Q: What does r2SCAN-D4/SMD//B3LYP-D4 with 12 explicit outer waters give for the formation of [SiF<sub>3</sub>(OH)(H<sub>2</sub>O)<sub>2</sub>] from [SiF<sub>2</sub>(OH)<sub>2</sub>(H<sub>2</sub>O)] and HF in aqueous solution (remark: not checked against measurements, and ωB97M-V/SMD's mean absolute error on binding constants is 1.8 log units)?
A: The base-10 logarithm of the equilibrium constant at 25 °C is 2.3.

Q: What does r2SCAN ΔSCF on r2SCAN+rVV10 geometries give for a C atom (bonded to H, C and N; one of 2 alike) of intact adsorbed 1,3-dimethylimidazol-2-ylidene on amorphous Al<sub>2</sub>O<sub>3</sub> surface with OH at an areal density of 7.2 nm⁻² (coverage 0.90 × 10¹⁴ cm⁻²) (remark: not checked against measurements; one small patch, and a learned potential made the glass; the surface is metastable, as it has a lower form)?
A: The core-level C 1s binding-energy shift (relative to C bonded to H, C and N in gaseous IMe) is 0.76 eV, the initial-state part of the C 1s shift (relative to C bonded to H, C and N in gaseous IMe) is 1.51 eV and the final-state (screening) part of the C 1s shift (relative to C bonded to H, C and N in gaseous IMe) is -0.75 eV.